First-principles data

| Crystal | Space group | Theory | Volume [Å³ per atom] |
|---|---|---|---|
| Dy3CdO2(BH4)2Br4F | P3 | r²SCAN+rVV10 | 14.5 |